Calculated properties

Calculations on a two-dimensional structure of Sn2PtS6 [C2/m, no. 12] (N = 2 layers) with HSE06+D3 yield an EA of 4.5 eV.